Calculated properties

Within r²SCAN+rVV10, triclinic Cu2MgO4 (space group P-1) is found to have an atomic volume of 10.8 Å³/atom.
Within GGA-PBEsol, Cs3Cd2Cl2F5 (space group I4/mmm) is found to have an atomic volume of 22.2 Å³/atom.
Within r²SCAN+rVV10, Ca3Pb2Bi2O12 (space group P-31c) is found to have an atomic volume of 14.3 Å³/atom.
Within r²SCAN, orthorhombic ScPdAl2 (space group Cmcm) is found to have an atomic volume of 17.3 Å³/atom.